DFT results

Zr-Pt-Cu-Ni compound Zr8Pt2CuNi (I4/mmm) | GGA-PBEsol | bulk modulus: 136 GPa
YTi2N3 (P-3m1) | vdW-DF2 | bulk modulus: 199 GPa
TiRuIrGa (F-43m) | LDA | bulk modulus: 269 GPa
lanthanum yttrium germanide (LaYGe2) (Amm2) | SevenNet-l3i5 (machine-learned potential) | bulk modulus: 67 GPa